According to r2SCAN, tetragonal ordered Zn0.5Cd0.5Ge0.5Si0.5As2 [I-4, #82] has a density of states within about 0.4 eV of the Fermi level of 0.107 states/eV per atom, a highest zone-centre vibration of the computed cell of 388.9 cm⁻¹ and an energy of mixing from Zn2GeSiAs4 and Cd2GeSiAs4 in the I-42m structure of 7.508 meV/atom.
At the AM05 level, tetragonal Al2CoTi2 [I4mm, #107] shows a density of states within about 0.4 eV of the Fermi level of 0.843 states/eV per atom.
According to LDA, tetragonal AlCu2Sc3 [P4/mmm, #123] has a density of states within about 0.4 eV of the Fermi level of 0.787 states/eV per atom.
According to PBEsol, Cu3Au2Sn [C2/m] has a density of states within about 0.4 eV of the Fermi level of 0.302 states/eV per atom.
At the r2SCAN level, cubic Al8PtNi3 [Pm-3m, #221] shows a density of states within about 0.4 eV of the Fermi level of 0.412 states/eV per atom and an energy of mixing from PtAl2 and NiAl2 in the Fm-3m structure of 3.854 meV/atom.
At the PBEsol+SOC level, rhombohedral Ni4CaO8 [R-3m, #166] (-1% [0001] uniaxial strain) shows a density of states within about 0.4 eV of the Fermi level of 0.575 states/eV per atom, a largest spin moment on one atom of 1.300 μB and a largest orbital moment on one atom, in size of 0.099 μB.
At the OFR2 level, cubic Si3As4 [Fd-3m, #227] shows a density of states within about 0.4 eV of the Fermi level of 0.421 states/eV per atom.
At the LDA level, tetragonal AuNb [P4/mmm, #123] shows a density of states within about 0.4 eV of the Fermi level of 0.890 states/eV per atom.
According to PBEsol+SOC, orthorhombic Pd2Cr [Fmmm, #69] has a density of states within about 0.4 eV of the Fermi level of 0.936 states/eV per atom, a largest spin moment on one atom of 2.663 μB and a largest orbital moment on one atom, in size of 0.004 μB.
At the N12 level, monoclinic Al2ScYGe2 [Pm, #6] shows a density of states within about 0.4 eV of the Fermi level of 0.323 states/eV per atom and an energy of mixing from ScAlGe and YAlGe in the Cmcm structure of 17.05 meV/atom.
According to LDA, rhombohedral AuNi [R-3m, #166] has a density of states within about 0.4 eV of the Fermi level of 1.405 states/eV per atom, a spin polarisation near the Fermi level of -43.86 % and a largest spin moment on one atom of 0.401 μB.
According to HSE06, ZrAu2Al [Immm] has a density of states within about 0.4 eV of the Fermi level of 0.263 states/eV per atom.